Simulation summary

| crystal | case | method | remark | result |
|---|---|---|---|---|
| Si30C10O55H30 model of organosilicate glass (SiCOH) with a methyl-to-silicon ratio of 1:3 | one CH4 molecule, static geometry at the minimum-energy site of one simulation cell, centre 2.52 Å from the closest atom of the guest-free glass, closest contact H···H = 2.38 Å | r2SCAN+rVV10 | the glass is a bond-switching model | overall charge on the molecule by Bader partitioning 0.01 e; internuclear distance of the longest bond in the molecule 1.093 Å; largest shift in position of a host atom 0.41 Å; glass strain energy 0.02 eV |
| bond-switch-generated a-SiO2 of normal density | one CO2 molecule, static geometry at the minimum-energy site of one simulation cell, centre 2.98 Å from the closest atom of the guest-free glass, closest contact O···O = 2.85 Å | r2SCAN+rVV10 | the glass is a bond-switching model | overall charge on the molecule by Bader partitioning -0.01 e; internuclear distance of the longest bond in the molecule 1.169 Å; largest shift in position of a host atom 0.15 Å; glass strain energy 0.02 eV |
| organosilicate glass (SiCOH) with two methyl groups to three Si (modelled as Si27C18O45H54) | one CO2 molecule, at one cell's lowest site, centred 2.52 Å from the nearest atom of the undisturbed glass, closest contact O to H 2.55 Å, at rest | r2SCAN+rVV10 | the glass is a bond-switching model | overall charge on the molecule by Bader partitioning -0.03 e; internuclear distance of the longest bond in the molecule 1.169 Å; largest shift in position of a host atom 1.73 Å; glass strain energy 0.07 eV |
| a-C:H with 36 at.% H (modeled as C96H54) | one CH4 molecule, static geometry at the minimum-energy site of one simulation cell, centre 2.79 Å from the closest atom of the guest-free glass, closest contact H···H = 2.20 Å | r2SCAN+rVV10 | the glass is a bond-switching model | overall charge on the molecule by Bader partitioning 0.00 e; internuclear distance of the longest bond in the molecule 1.094 Å; largest shift in position of a host atom 0.08 Å; glass strain energy 0.00 eV |
| hydrogenated amorphous silicon carbonitride (SiCN:H) with 39% H (modelled as Si36N22C28H54) | one Cl2 molecule, at one cell's lowest site, centred 2.69 Å from the nearest atom of the undisturbed glass, closest contact Cl to H 2.37 Å, at rest | r2SCAN+rVV10 | the glass is a bond-switching model; for the intact gas, which may also react with the glass | overall charge on the molecule by Bader partitioning -0.07 e; molecular bond length d 1.998 Å; largest shift in position of a host atom 0.29 Å; glass strain energy 0.07 eV |
| organosilicate glass (SiCOH) with CH2 as a quarter of its bridges (modelled as Si32C16O48H32) | one H2 molecule, at one cell's lowest site, centred 2.77 Å from the nearest atom of the undisturbed glass, closest contact H to H 2.72 Å, at rest | r2SCAN+rVV10 | the glass is a bond-switching model | overall charge on the molecule by Bader partitioning 0.00 e; molecular bond length d 0.746 Å; largest shift in position of a host atom 0.03 Å; glass strain energy 0.00 eV |